Task: estimate the rev-vdW-DF2 result for SO<sub>2</sub>(ads) on clean Cu(111) (coverage 1.14 × 10¹⁴ cm⁻², molecular state) (remark: the same calculation in r2SCAN+rVV10 missed its lab check).
Answer: ΔE<sub>ads</sub> (negative means binding) -0.81 eV

Q: What does optB88-vdW//rev-vdW-DF2 give for AlHF<sub>2</sub>_ads on ruthenium (0001) (remark: the same calculation in rev-vdW-DF2 missed its lab check)?
A: The binding energy to the surface (negative if bound) is -2.35 eV and the formation energy (reference species: Al(s), HF(g), H<sub>2</sub>(g)) is -4.85 eV.